{"compound": "Ir(hfac)(CO)2 adsorbed on Ir(211) precovered with 4.4 Al per nm²", "system": "1.82 nm² cell, hfac: hexafluoroacetylacetonate", "method": "rev-vdW-DF2", "remark": "it may split as it lands", "shortest bond between an Ir atom of the adsorbate and an Ir atom of the surface [Å]": 2.64, "shortest C–Ir bond length between adsorbate and surface [Å]": 1.98, "shortest O–Al bond length between adsorbate and surface [Å]": 1.87, "length of the longest Ir-C bond within the adsorbed species [Å]": 2.14, "length of the longest C-O bond within the adsorbed species [Å]": 1.44, "largest C-C bond length inside the adsorbate [Å]": 1.55}